formula & system & method & remark & result \\
\hline
clean TiN(100) & WOCl4 adsorbed on a full inhibitor layer of aniline (bound by aniline → C6H6N* + ½ H2; 4.5 per nm²), less one molecule per cell,, 1.78 nm² cell & transition-state theory on r²SCAN+rVV10 & not checked against measurements; with estimated vibrations & Arrhenius desorption activation energy of the intact molecule at 400 °C 3.48 eV; log10 of the prefactor of molecular desorption in s⁻¹ at 400 °C 18.8; log10 k$_{des}$ (k$_{des}$ in s⁻¹) for desorption of the intact molecule at 250 °C -14.8; log10 k$_{des}$ (k$_{des}$ in s⁻¹) for desorption of the intact molecule at 400 °C -7.3; log10 k$_{des}$ (k$_{des}$ in s⁻¹) for desorption of the intact molecule at 550 °C -2.6 \\
a-HfO$_2$ slab with 6.7 surface OH per nm² & tetrakis(ethylmethylamido)hafnium adsorbed, 1.19 nm² cell & transition-state theory on optB88-vdW//r²SCAN+rVV10 & not checked against measurements; crowded by its periodic images; includes a rearrangement of the surface; one patch of a glass that a learned potential made & Arrhenius desorption activation energy of the intact molecule at 250 °C 2.12 eV; log10 k$_{des}$ (k$_{des}$ in s⁻¹) for desorption of the intact molecule at 150 °C -2.0; log10 k$_{des}$ (k$_{des}$ in s⁻¹) for desorption of the intact molecule at 250 °C 2.9; log10 k$_{des}$ (k$_{des}$ in s⁻¹) for desorption of the intact molecule at 350 °C 6.1; log10 k$_{des}$ (k$_{des}$ in s⁻¹) for desorption of the intact molecule at 450 °C 8.5 \\
bare ruthenium(0001) & TiI4 adsorbed on a full inhibitor layer of butanethiol (bound by BuSH → C4H9S* + ½ H2; 5.7 per nm²), 1.57 nm² cell & transition-state theory on optB88-vdW//r²SCAN+rVV10 & not checked against measurements; with estimated vibrations & Arrhenius desorption activation energy of the intact molecule at 400 °C 0.76 eV; log10 k$_{des}$ (k$_{des}$ in s⁻¹) for desorption of the intact molecule at 250 °C 10.0; log10 k$_{des}$ (k$_{des}$ in s⁻¹) for desorption of the intact molecule at 400 °C 11.7; log10 k$_{des}$ (k$_{des}$ in s⁻¹) for desorption of the intact molecule at 550 °C 12.7 \\
a-SiO$_2$ slab with 4.1 surface OH per nm² & MoO2Cl2 adsorbed on a full inhibitor layer of phenylphosphonic acid (bound by PhPO3H2 + OH* → PC6H6O3* + H2O; 3.4 per nm²), less one molecule per cell,, 1.45 nm² cell & transition-state theory on optB88-vdW//r²SCAN+rVV10 & not checked against measurements; one patch of a glass that a learned potential made; the slab has a lower form; with estimated vibrations & Arrhenius desorption activation energy of the intact molecule at 400 °C 1.40 eV; log10 k$_{des}$ (k$_{des}$ in s⁻¹) for desorption of the intact molecule at 250 °C 4.6; log10 k$_{des}$ (k$_{des}$ in s⁻¹) for desorption of the intact molecule at 400 °C 7.6; log10 k$_{des}$ (k$_{des}$ in s⁻¹) for desorption of the intact molecule at 550 °C 9.5 \\